gas-phase reaction CoCp(CO)(PF3) → CoCp(CO) + PF3 by r2SCAN-D4//PBE0-D3(BJ) (remark: this method missed its lab check) => enthalpy of bond dissociation at 298 K 171.5 kJ/mol
pair of neutral Pt atoms in vacuum, lowest state found, referenced to the free atoms by scalar-relativistic CCSD(T) (remark: not checked against measurements; lacks spin-orbit coupling, which matters here) => potential energy of interaction with the atoms 1.2 Å apart 127.9 eV, potential energy of interaction with the atoms 1.3 Å apart 81.14 eV, potential energy of interaction with the atoms 1.4 Å apart 49.95 eV, potential energy of interaction with the atoms 1.5 Å apart 30.06 eV, potential energy of interaction with the atoms 1.6 Å apart 17.39 eV, potential energy of interaction with the atoms 1.8 Å apart 4.062 eV
fourth intermediate in the aqueous cleavage of the Si-N bond of Si(NH2)F2-N(SiH3)2 (a cluster model of silicon nitride) by OH⁻, 3 further explicit waters, etchant at 1 mol/L, associative path; at this point: adduct by B3LYP-D4/C-PCM => Si–N distance to the leaving group 2.048 Å
hydrogenated silicon nitride glass (SiN:H, H atomic fraction 20%) represented by Si44N62H26, one NO molecule, guest stationary in the most stable position of one cell, its centre 2.97 Å from the nearest atom of the empty glass, nearest guest–host pair N–H at 2.44 Å by r2SCAN+rVV10 (remark: the glass is a bond-switching model; the search can miss sites where the gas takes an electron or reacts; a lower site may be missing) => net AIM charge on the molecule -0.03 e, molecular spin moment ratio μ_mol/μ_free 0.99, internuclear distance of the molecule's bond 1.165 Å, displacement of the most displaced atom of the amorphous host 0.04 Å, strain energy of the glass network 0.00 eV